Computed values

Formula	Space group	System	Method	Calculated band gap [eV]
W-Co-Ni compound W3CoNi4	P4/mmm, tetragonal	on the lattice of Fe3CoNi4	PBEsol	0.00